{"compound": "AgCrHfSe4", "space_group": "Imma", "method": "r2SCAN meta-GGA", "m*_h,b [m₀]": 0.43, "m*_h,∥c [m₀]": 0.64, "m_h* along a [m₀]": 1.0}
{"compound": "monoclinic MgHTe", "space_group": "C2/m", "method": "r2SCAN+rVV10", "valence-band hole effective mass at an angle of 11° to the reciprocal axis c* [m₀]": 2.1, "m* of holes at 11° from the a-axis [m₀]": 2.9, "m*_h,b [m₀]": 3.3}
{"compound": "monoclinic B2S2O9", "space_group": "C2", "method": "r2SCAN+rVV10", "valence-band hole effective mass at an angle of 8° to c [m₀]": 2.5, "m*_h,b [m₀]": 4.8, "hole eff. mass (8° from bc-plane normal) [m₀]": 5.3}
{"compound": "tetragonal SnCa3S4", "space_group": "P4/mmm", "method": "r2SCAN meta-GGA", "in-plane (ab) hole effective mass [m₀]": 0.079, "m*_h,∥c [m₀]": 36}
{"compound": "monoclinic C6I2F4", "space_group": "P21/c", "method": "r2SCAN+rVV10", "m*_h,b [m₀]": 1.8, "valence-band hole effective mass at an angle of 16° to c [m₀]": 2.7, "hole eff. mass (16° from bc-plane normal) [m₀]": 4.5}
{"compound": "triclinic C36H16N4O2", "space_group": "P-1", "method": "r2SCAN+rVV10", "m* of holes at 5° from the a-axis [m₀]": 0.89, "hole eff. mass (5° from [1−11]) [m₀]": 9.5}
{"compound": "Ba2SnTe2S2", "space_group": "P21/m", "method": "r2SCAN+rVV10", "m*_h,b [m₀]": 0.30, "valence-band hole effective mass at an angle of 4° to the reciprocal axis c* [m₀]": 1.2, "m* of holes at 4° from the a-axis [m₀]": 1.3}
{"compound": "Tl2SnCl2F4", "space_group": "C2/m", "method": "r2SCAN+rVV10", "m*_h,b [m₀]": 0.74, "hole eff. mass (29° from [10−1]) [m₀]": 6.0, "hole eff. mass (13° from [101]) [m₀]": 12}
{"compound": "K7O2I2Br", "space_group": "I4/mmm", "method": "r2SCAN+rVV10", "in-plane (ab) hole effective mass [m₀]": 1.4}
{"compound": "monoclinic C6H4ClN3O4", "space_group": "P21", "method": "r2SCAN+rVV10", "m_h* along a [m₀]": 2.1, "m*_h,b [m₀]": 11}
{"compound": "monoclinic C12H12CuN10O2", "space_group": "P21/c", "method": "r2SCAN+rVV10", "m*_h,b [m₀]": 21, "m* of holes at 7° from the a-axis [m₀]": 33}
{"compound": "Cd3VCl8", "space_group": "R-3m", "method": "r2SCAN+U+rVV10", "in-plane (ab) hole effective mass [m₀]": 16, "m*_h,∥c [m₀]": 36}
{"compound": "monoclinic PdF2", "space_group": "P21/c", "method": "r2SCAN+rVV10", "hole eff. mass (8° from bc-plane normal) [m₀]": 2.0, "valence-band hole effective mass at an angle of 8° to c [m₀]": 2.9, "m*_h,b [m₀]": 8.1}
{"compound": "monoclinic SnTl2SeS", "space_group": "P21/m", "method": "r2SCAN+rVV10", "valence-band hole effective mass at an angle of 6° to the reciprocal axis c* [m₀]": 0.14, "m*_h,b [m₀]": 0.20, "m* of holes at 6° from the a-axis [m₀]": 0.65}
{"compound": "trigonal MgCa2Cs3Cl9", "space_group": "P-3m1", "method": "r2SCAN+rVV10", "in-plane (ab) hole effective mass [m₀]": 2.3, "m*_h,∥c [m₀]": 2.4}
{"compound": "monoclinic HfAgLiSe3", "space_group": "P21/m", "method": "r2SCAN meta-GGA", "m*_h,b [m₀]": 0.28, "hole eff. mass (12° from [101]) [m₀]": 1.5, "hole eff. mass (5° from [10−1]) [m₀]": 8.7}